Calculated properties

## quartz (SiO2) (P3221, no. 154), pair made of Ge incorporated on the Si sublattice and Na in an interstitial position, net spin moment: 0 μB for charge +1, 1 μB for charge 0, metastable defect configuration for charge 0
DD-r2SCAN results
remark: one charge is never the lowest (negative U); such values missed their lab check
relaxation energy (charge +1, from the geometry of charge 0): 2.85 eV
Huang Rhys factor (charge +1, from the geometry of charge 0): 98
effective phonon energy (charge +1, along the +1/0 configuration coordinate): 26 meV
effective phonon energy (charge 0, along the +1/0 configuration coordinate): 30 meV
emission width at 0 K (hole capture at charge 0): 0.74 eV

## α-Al2O3 (R-3c), N on O's site, net spin 1 μB at charge +2 and 0 μB at charge +1
HISS results
remark: the spin is unsure; such values missed their lab check
relaxation energy (charge +2, from the geometry of charge +1): 1.89 eV
Huang Rhys factor (charge +2, from the geometry of charge +1): 26
effective phonon energy (charge +2, along the +2/+1 configuration coordinate): 66 meV
relaxation energy (charge +1, from the geometry of charge +2): 1.95 eV
Huang Rhys factor (charge +1, from the geometry of charge +2): 28
effective phonon energy (charge +1, along the +2/+1 configuration coordinate): 65 meV

## HfZrO4 (Pc), N on O's site, on the O site with 2 Hf + 2 Zr neighbours at a mean 2.19 Å, net spin 1 μB at charge 0 and 0 μB at charge -1, in a metastable form at charge 0
HISS results
remark: one charge is never the lowest (negative U); such values missed their lab check
relaxation energy (charge 0, from the geometry of charge -1): 1.29 eV
Huang Rhys factor (charge 0, from the geometry of charge -1): 37
effective phonon energy (charge 0, along the 0/-1 configuration coordinate): 30 meV
relaxation energy (charge -1, from the geometry of charge 0): 1.38 eV
Huang Rhys factor (charge -1, from the geometry of charge 0): 37
effective phonon energy (charge -1, along the 0/-1 configuration coordinate): 33 meV

## β-Ga2O3, pair made of C incorporated on the O sublattice and an O vacancy, on O bonded to 3 Ga at 1.91 Å on average and O bonded to 4 Ga at 2.01 Å on average, magnetization 1 μB per cell at charge +1 and 0 μB per cell at charge 0, not the lowest-energy form at charge +1
HISS results
remark: one charge is never the lowest (negative U); such values missed their lab check
relaxation energy (charge +1, from the geometry of charge 0): 1.37 eV
Huang Rhys factor (charge +1, from the geometry of charge 0): 40
effective phonon energy (charge +1, along the +1/0 configuration coordinate): 30 meV
relaxation energy (charge 0, from the geometry of charge +1): 1.54 eV
Huang Rhys factor (charge 0, from the geometry of charge +1): 39
effective phonon energy (charge 0, along the +1/0 configuration coordinate): 35 meV

## GaN, pair made of Cd incorporated on the Ga sublattice and a Ga vacancy, spin-polarized, total moment 1 μB at charge state +1 and 0 μB at charge state 0
HISS results
remark: the same atoms are lower as another defect; such values missed their lab check
relaxation energy (charge +1, from the geometry of charge 0): 0.72 eV
Huang Rhys factor (charge +1, from the geometry of charge 0): 18
effective phonon energy (charge +1, along the +1/0 configuration coordinate): 36 meV
relaxation energy (charge 0, from the geometry of charge +1): 0.76 eV
Huang Rhys factor (charge 0, from the geometry of charge +1): 18
effective phonon energy (charge 0, along the +1/0 configuration coordinate): 38 meV

## hexagonal La2O3 (P-3m1), N on O's site, net spin 1 μB at charge +2 and 0 μB at charge +1
HISS results
remark: one charge is never the lowest (negative U); such values missed their lab check
relaxation energy (charge +2, from the geometry of charge +1): 1.36 eV
Huang Rhys factor (charge +2, from the geometry of charge +1): 44
effective phonon energy (charge +2, along the +2/+1 configuration coordinate): 27 meV
relaxation energy (charge +1, from the geometry of charge +2): 1.30 eV
Huang Rhys factor (charge +1, from the geometry of charge +2): 45
effective phonon energy (charge +1, along the +2/+1 configuration coordinate): 25 meV

## Si, pair made of Sn on a lattice site and Te on a lattice site, spin-polarized, total moment 0 μB at charge state +2 and 1 μB at charge state +1
DD-r2SCAN results
remark: such values missed their lab check
relaxation energy (charge +2, from the geometry of charge +1): 0.04 eV
Huang Rhys factor (charge +2, from the geometry of charge +1): 2.2
effective phonon energy (charge +2, along the +2/+1 configuration coordinate): 19 meV
relaxation energy (charge +1, from the geometry of charge +2): 0.03 eV
Huang Rhys factor (charge +1, from the geometry of charge +2): 2.0
effective phonon energy (charge +1, along the +2/+1 configuration coordinate): 17 meV

## cubic Y2O3 (Ia-3, no. 206), Si incorporated on the Y sublattice, at the Y site with 6 O neighbors (average distance 2.28 Å), spin moment 0 μB in the +1 charge state and 1 μB in the 0 charge state
HSE results
remark: one charge is never the lowest (negative U); such values missed their lab check
relaxation energy (charge +1, from the geometry of charge 0): 1.16 eV
Huang Rhys factor (charge +1, from the geometry of charge 0): 30
effective phonon energy (charge +1, along the +1/0 configuration coordinate): 33 meV
relaxation energy (charge 0, from the geometry of charge +1): 0.92 eV
Huang Rhys factor (charge 0, from the geometry of charge +1): 23
effective phonon energy (charge 0, along the +1/0 configuration coordinate): 32 meV

## beta-Si3N4 (P63/m, no. 176), pair made of B incorporated on the Si sublattice and C incorporated on the Si sublattice, net spin moment: 2 μB for charge +1, 1 μB for charge 0, metastable defect configuration for charge 0
DD-r2SCAN results
remark: such values missed their lab check
relaxation energy (charge +1, from the geometry of charge 0): 1.02 eV
Huang Rhys factor (charge +1, from the geometry of charge 0): 16
effective phonon energy (charge +1, along the +1/0 configuration coordinate): 58 meV
relaxation energy (charge 0, from the geometry of charge +1): 1.16 eV
Huang Rhys factor (charge 0, from the geometry of charge +1): 17
effective phonon energy (charge 0, along the +1/0 configuration coordinate): 64 meV

## argutite (GeO2), N incorporated on the O sublattice, net spin moment: 0 μB for charge +5, 1 μB for charge +4, metastable defect configuration for charge +5
DD-r2SCAN results
remark: it has rearranged away from the named sites; the same atoms are lower as another defect; an unsure charge correction; such values missed their lab check
relaxation energy (charge +5, from the geometry of charge +4): 1.63 eV
Huang Rhys factor (charge +5, from the geometry of charge +4): 35
effective phonon energy (charge +5, along the +5/+4 configuration coordinate): 41 meV
relaxation energy (charge +4, from the geometry of charge +5): 1.75 eV
Huang Rhys factor (charge +4, from the geometry of charge +5): 37
effective phonon energy (charge +4, along the +5/+4 configuration coordinate): 43 meV

## monoclinic HfO2 (P21/c, no. 14), pair made of H in an interstitial position and an O interstitial, net spin moment: 1 μB for charge -2, 0 μB for charge -3, metastable defect configuration for charge -3
HISS results
remark: one charge is never the lowest (negative U); the pair isn't bound at some charges; from an extrapolated curve; such values missed their lab check
relaxation energy (charge -3, from the geometry of charge -2): 3.50 eV

## Ge, pair made of In on a lattice site and In on a lattice site, spin-polarized, total moment 1 μB at charge state -1 and 0 μB at charge state -2
DD-r2SCAN results
remark: the pair isn't bound at some charges; such values missed their lab check
relaxation energy (charge -1, from the geometry of charge -2): 0.13 eV
Huang Rhys factor (charge -1, from the geometry of charge -2): 8.8
effective phonon energy (charge -1, along the -1/-2 configuration coordinate): 15 meV
relaxation energy (charge -2, from the geometry of charge -1): 0.14 eV
Huang Rhys factor (charge -2, from the geometry of charge -1): 8.7
effective phonon energy (charge -2, along the -1/-2 configuration coordinate): 16 meV

## GaAs, pair made of Te incorporated on the As sublattice and a Ga vacancy, spin-polarized, total moment 2 μB at charge state 0 and 1 μB at charge state -1
r²SCAN results
remark: depends on the cell's size; such values missed their lab check
relaxation energy (charge 0, from the geometry of charge -1): 0.08 eV
Huang Rhys factor (charge 0, from the geometry of charge -1): 6.0
effective phonon energy (charge 0, along the 0/-1 configuration coordinate): 11 meV
relaxation energy (charge -1, from the geometry of charge 0): 0.09 eV
Huang Rhys factor (charge -1, from the geometry of charge 0): 6.6
effective phonon energy (charge -1, along the 0/-1 configuration coordinate): 13 meV

## anatase TiO2 (I41/amd), Co on Ti's site, net spin 1 μB at charge 0 and 2 μB at charge -1, in a metastable form at charge -1
r²SCAN results
remark: the same atoms are lower as another defect; a lower electronic state was found; such values missed their lab check
relaxation energy (charge 0, from the geometry of charge -1): 0.80 eV
Huang Rhys factor (charge 0, from the geometry of charge -1): 13
effective phonon energy (charge 0, along the 0/-1 configuration coordinate): 52 meV
relaxation energy (charge -1, from the geometry of charge 0): 0.81 eV
Huang Rhys factor (charge -1, from the geometry of charge 0): 14
effective phonon energy (charge -1, along the 0/-1 configuration coordinate): 50 meV

## diamond (C), pair made of Be on a lattice site and a vacancy, spin-polarized, total moment 2 μB at charge state -2 and 1 μB at charge state -3
HISS results
remark: an unsure charge correction; such values missed their lab check
relaxation energy (charge -2, from the geometry of charge -3): 0.20 eV
Huang Rhys factor (charge -2, from the geometry of charge -3): 3.0
effective phonon energy (charge -2, along the -2/-3 configuration coordinate): 66 meV
relaxation energy (charge -3, from the geometry of charge -2): 0.19 eV
Huang Rhys factor (charge -3, from the geometry of charge -2): 3.0
effective phonon energy (charge -3, along the -2/-3 configuration coordinate): 62 meV

## HfSiO4 (I41/amd, no. 141), Si-on-Hf antisite, spin-polarized, total moment 2 μB at charge state +2 and 1 μB at charge state +1
HSE results
remark: the same atoms are lower as another defect; such values missed their lab check
relaxation energy (charge +2, from the geometry of charge +1): 0.83 eV
Huang Rhys factor (charge +2, from the geometry of charge +1): 21
effective phonon energy (charge +2, along the +2/+1 configuration coordinate): 30 meV
relaxation energy (charge +1, from the geometry of charge +2): 1.11 eV
Huang Rhys factor (charge +1, from the geometry of charge +2): 26
effective phonon energy (charge +1, along the +2/+1 configuration coordinate): 36 meV

## ZrSiO4 (I41/amd), vacancy of Si, net spin 1 μB at charge -1 and 0 μB at charge -2, in a metastable form at charge -2
HSE results
remark: one charge is never the lowest (negative U); such values missed their lab check
relaxation energy (charge -1, from the geometry of charge -2): 2.17 eV
relaxation energy (charge -2, from the geometry of charge -1): 1.73 eV

## 4H-SiC, pair made of Mg incorporated on the Si sublattice and P incorporated on the C sublattice, on the quasi-cubic site of C and the quasi-cubic site of Si, net spin 1 μB at charge 0 and 0 μB at charge -1
HISS results
remark: such values missed their lab check
relaxation energy (charge 0, from the geometry of charge -1): 0.46 eV
Huang Rhys factor (charge 0, from the geometry of charge -1): 7.1
effective phonon energy (charge 0, along the 0/-1 configuration coordinate): 59 meV
relaxation energy (charge -1, from the geometry of charge 0): 0.50 eV
Huang Rhys factor (charge -1, from the geometry of charge 0): 7.2
effective phonon energy (charge -1, along the 0/-1 configuration coordinate): 63 meV

## ZnGaInO4 (P2/m, no. 10), pair made of an O interstitial and an O interstitial, cation-ordered cell, M = 1 μB at charge -1, M = 0 μB at charge -2
HSE results
remark: one charge is never the lowest (negative U); the pair isn't bound at some charges; such values missed their lab check
relaxation energy (charge -1, from the geometry of charge -2): 1.07 eV
Huang Rhys factor (charge -1, from the geometry of charge -2): 31
effective phonon energy (charge -1, along the -1/-2 configuration coordinate): 30 meV
relaxation energy (charge -2, from the geometry of charge -1): 1.30 eV
Huang Rhys factor (charge -2, from the geometry of charge -1): 35
effective phonon energy (charge -2, along the -1/-2 configuration coordinate): 33 meV